Sr2CaNi9 (R3m, rhombohedral) / PBEsol (remark: doubtful) / magnetic moment per atom: 0.2 μB/atom
Zr3Pt3Zn2Ga (Amm2, orthorhombic) / r2SCAN / enthalpy of formation: -1.0 eV/atom
Be2Zn3Se5 (R3m, rhombohedral), neutral Be-on-Zn antisite (BeZn) (site 2 of 3), 40-site supercell / HISS / calculated largest eigenvalue gap in the neighborhood of the Fermi level: 3.527 eV / calculated energy gap between occupied and unoccupied states: 3.527 eV
Zr3Se4Te2, neutral Se vacancy defect (VSe) (site 2 of 2) in a sheet, 27-atom supercell, referenced to the pure elements / PBEsol / formation enthalpy: 2.8 eV
TaNb2O6 (P42/mnm, tetragonal) / PBEsol+DMFT / largest long-lived d-shell local moment in the paramagnetic state: 0.217 Bohr magnetons / largest unscreened (instantaneous) d-shell local moment: 1.443 Bohr magnetons / quasiparticle mass renormalisation: 1.236
PbTe2 (Pa-3, cubic) / HSE06 / calculated smallest direct gap: 1.151 eV
CsGaSe2(100) surface (C2/c, monoclinic), 10.5 Å thick layer / r2SCAN / surface formation energy: 0.2 J/m2
Cd2OS(110) surface (Cmc21, orthorhombic), 10.5 Å thick layer / PBEsol (remark: doubtful: the cells may differ in a second way, such as a distortion that only some of them made, so their differences needn't come from the stated change) / surface formation energy: 0.6 J/m2